Simulation summary

According to r²SCAN, Rh1 Sb1 Y1 (P-62m) has an electronic density of states at the Fermi level N(EF) of 0.54 per eV per atom.

At the r²SCAN level, Au5 Ge1 In1 (P4/mmm) shows a R at λ = 450 nm of 62 %, a R at λ = 550 nm of 69 %, a R at λ = 633 nm of 74 % and a R at λ = 650 nm of 75 %.

According to r²SCAN, Al1 La3 Ni1 S7 (P63) has a theoretical band-gap energy of 1.7 eV.

At the r²SCAN level, RbPbAsO4 (P21/m) shows a ΔE(VB1–VB2) of 0.00 eV.

According to r2SCAN+rVV10, Bi1 Li1 O1 S1 (Pca21) has a first-neighbor distance r(Li–O) of 1.90 angstrom, a first-neighbor distance r(Bi–O) of 2.04 angstrom and a first-neighbor distance r(Bi–S) of 2.77 angstrom.

At the r²SCAN level, Cr1 K3 Rh2 Se6 (C2/m) shows a largest spin magnetic moment in an atom-centered sphere of 2.93 μB.

At the r2SCAN+rVV10 level, Ag2HgI3Br (Cm) shows a Br 4p electron count per atom (filled states) of 5.6 and a mean energy of the filled bromine 4p states measured from the valence band edge of -2.46 eV.

According to r²SCAN, beta-tricopper antimonide has an interband contribution to ε2 at 0.5 eV of 26, an interband contribution to ε2 at 0.75 eV of 24, an interband contribution to ε2 at 1 eV of 36, an interband contribution to ε2 at 1.25 eV of 43, an interband contribution to ε2 at 1.5 eV of 33 and an interband contribution to ε2 at 2 eV of 44.

According to r2SCAN+U, Cr1 Mn1 O12 V4 (P1) has a size of the Cr NMR quadrupolar coupling CQ of 13.7 MHz and a highest ν_NQR(Cr) of 7.00 MHz.

At the r2SCAN+U+rVV10 level, Cl6 Li1 Ni1 Rb2 (P-3m1) shows a net spin moment of 0.1 μB per atom.

At the r²SCAN level, Pd1 Zn6 Zr2 (P-3m1) shows a theoretical band-gap energy of 0.0 eV.

According to r²SCAN, Ce1 In2 O8 W1 (Cmmm) has an average volume per atom of 13 A^3/atom.

According to r²SCAN, CaIrZn (Imma) has an absorption cross section per unit volume of a small sphere in water from 400 to 700 nm of 22 μm²/μm³ and an absorption cross section per unit volume of a small sphere in water from 700 to 1350 nm of 6.0 μm²/μm³.

According to r2SCAN+U+rVV10, Ag2 Cl8 K3 Ni1 (P-3m1) has a magnetization of 0.032 T and a spin polarization P at the Fermi energy of 100 %.

At the r2SCAN+U shifted to the HSE06 gap level, Ca2 Fe1 Nb1 O6 (P21/c) shows a direct absorption onset at α = 1 μm⁻¹ of 3.76 eV, a theoretical absorption threshold measured from the band-gap energy of 0.22 eV, a direct absorption onset at α = 10 μm⁻¹ of 4.28 eV, a direct optical absorption coefficient α at λ = 589 nm of 0.00 per μm and an ideal PCE at 0.5 μm absorber thickness (direct transitions only) of 0.4 %.

At the r²SCAN level, Y2Cu7Al (P-4m2) shows a shear modulus G of 29.0 GPa, a Young modulus of 79.8 GPa, a Poisson ratio (ν) of 0.38, a crystallographic density Dx of 6.77 g/cm³, a bulk modulus of 106 GPa and an elastic anisotropy (universal index) of 0.74.